Formula & Symmetry & System & Method & Remark & Result & measured \\
\hline
Cs3RbFeO3 & P-1 & - & DFT-r2SCAN & - & largest on-site spin moment 3.500 Bohr magnetons & - \\
rhombohedral RbO3Cl & R3m, No. 160 & on the lattice of RbO3Br & GW (G₀W₀@PBE) & - & computed bandgap 8.38 eV & - \\
orthorhombic iron nickel boride FeNiB2 & Pmn21, No. 31 & +2% biaxial strain in the (001) plane & DFT-PBEsol & - & first-shell Ni bond distance (max.) 2.219 Å; ε⊥ (normal to the (001) plane) -1.529 % & - \\
Cd2SeTe & P3m1 & +1.5% biaxial strain in the (0001) plane & DFT-PBE & - & lowest zone-center optical phonon frequency (negative if imaginary) 31.35 1/cm & - \\
GeSi2O6 & C2 & - & rev-vdW-DF2 & doubtful & directionally averaged hole effective mass (harmonic mean) 3.377 m0 & - \\
cubic intermetallic CsBi2 & Fd-3m, No. 227 & - & DFT-PBEsol & - & E_form -0.33 eV per atom & - \\
BSbO4 & P6422 & - & PBEsol+D3 & - & lowest zone-center optical phonon frequency (negative if imaginary) -164.3 1/cm & - \\
Lu2ScAlO6 & I4/m & at 8 GPa & mBJ & - & electron effective mass 0.93 m0 & - \\
PtPd2RuSi4 & Pm & - & DFT-PBE & - & electronic density of states near the Fermi level (within about 0.2 eV) 0.397 states/eV per atom & - \\
Pt8Ge3Si5 & Pm & -0.5% biaxial strain in the (001) plane & rSCAN & - & electronic density of states near the Fermi level (within about 0.4 eV) 0.254 states/eV per atom & - \\
Na3Cu3NAs & Pmmm & - & PET-OMAD-S (machine-learned potential) & without LO-TO splitting & maximum zone-center phonon frequency (no LO-TO splitting) 892 1/cm & - \\
ferroelectric lithium metaniobate & - & at 6 GPa & HSE06@PBE & - & computed minimum direct energy gap 5.628 eV & LiNbO3 (R3c) at ambient pressure: smallest direct gap 3.8 eV (single crystal, optical absorption) \\
trigonal tin platinum sulfide SnPtS4 & P3m1, No. 156 & -0.8% biaxial strain in the (0001) plane & DFT (LDA) & - & electron effective mass 0.52 m0 & - \\
monoclinic strontium vanadium aluminum oxide Sr3V2AlO9 & Cm, No. 8 & - & DFT-r2SCAN & - & largest on-site spin moment 0.850 Bohr magnetons & - \\
MoTiSi2 & R-3m & - & PET-OMat-S (machine-learned potential) & without LO-TO splitting & maximum zone-center phonon frequency (no LO-TO splitting) 384 1/cm & - \\
monoclinic zinc manganese sulfide ZnMnS2 & Cm, No. 8 & - & DFT-PBEsol & - & crystal density 3.917 g/cc; mean nearest-neighbor separation 2.309 Å; unit-cell parameter a 6.482 Å; lattice parameter b 3.812 Å; unit-cell parameter c 6.329 Å; cell angle beta (conventional cell) 90.68 deg & - \\
rhombohedral tantalum niobium tungsten carbide Ta2NbW2C5 & R-3m, No. 166 & at 7.5 GPa & DFT-PBEsol & - & unit-cell parameter a 3.091 Å; unit-cell parameter c 37.91 Å; crystal density 14.02 g/cc; mean nearest-neighbor separation 2.174 Å; shortest Nb–neighbor distance in the first coordination shell 2.211 Å; first-shell Nb bond distance (max.) 2.211 Å & - \\
rhombohedral NaICl2 & R-3m, No. 166 & - & SCAN & - & electron effective mass 1.07 m0 & - \\
cubic titanium(IV) carbide & - & +1.5% biaxial strain in the (001) plane, other dimensions held & PW91 & - & electronic density of states near the Fermi level (within about 0.2 eV) 0.150 states/eV per atom; average Fermi velocity 5.659 10⁵ m/s & - \\
Mn2HfSi2 & Pbcm & - & DFT-PBE & - & largest on-site spin moment 1.930 Bohr magnetons & - \\
aluminium nitride & - & +2.4% biaxial strain in the (0001) plane & DFT-PBE & - & computed bandgap 3.70 eV & unstrained AlN (2H, P63mc): band gap 6.2 eV (direct) \\
tetragonal ordered LiAl0.5In0.5Te2 & I-4, No. 82 & - & DFT-r2SCAN & - & E_form -0.83 eV per atom & - \\
monoclinic TaSbO5 & Pm, No. 6 & - & DFT-PBE & doubtful & computed bandgap 1.16 eV & - \\
monoclinic ordered W0.25Mo0.75S0.75Te1.25 & Pm, No. 6 & - & HSE06@PBE & - & computed bandgap 1.17 eV & - \\